With DFT-r2SCAN, we obtain for YPdP (P21/m, No. 11) a mean Bader basin volume (Y) of 14.3 Å³, a mean Bader basin volume (Pd) of 18.9 Å³ and a mean Bader basin volume (P) of 20.5 Å³.
With DFT-r2SCAN, we obtain for La3Ru2Ga4 (C2/m, No. 12) a mean Bader basin volume (La) of 23.2 Å³, a mean Bader basin volume (Ru) of 22.2 Å³ and a mean Bader basin volume (Ga) of 21.6 Å³.
With r2SCAN+rVV10, we obtain for MgZnSe2 (Pnma) a mean Bader basin volume (Mg) of 7.0 Å³, a mean Bader basin volume (Zn) of 15.3 Å³ and a mean Bader basin volume (Se) of 41.8 Å³.
Calculations on Mg6Pd2Ga (Immm, No. 71) with DFT-r2SCAN yield a mean Bader basin volume (Mg) of 8.3 Å³, a mean Bader basin volume (Pd) of 40.4 Å³ and a mean Bader basin volume (Ga) of 43.1 Å³.
Calculations on LaPtAl (Pnma, No. 62) with DFT-r2SCAN yield a mean Bader basin volume (La) of 21.6 Å³, a mean Bader basin volume (Pt) of 32.5 Å³ and a mean Bader basin volume (Al) of 11.2 Å³.
Calculations on AcAlNpO6 (P312, No. 149) with r2SCAN+U yield a mean Bader basin volume (Al) of 3.3 Å³, a mean Bader basin volume (Ac) of 22.7 Å³, a mean Bader basin volume (Np) of 14.0 Å³ and a mean Bader basin volume (O) of 15.1 Å³.
With DFT-r2SCAN, we obtain for Hg2Cd (I4/mmm, No. 139) a mean Bader basin volume (Hg) of 25.4 Å³ and a mean Bader basin volume (Cd) of 20.8 Å³.
With DFT-r2SCAN, we obtain for Ta5Cu4Si4 (I4/m, No. 87) a mean Bader basin volume (Ta) of 14.9 Å³, a mean Bader basin volume (Cu) of 12.0 Å³ and a mean Bader basin volume (Si) of 15.3 Å³.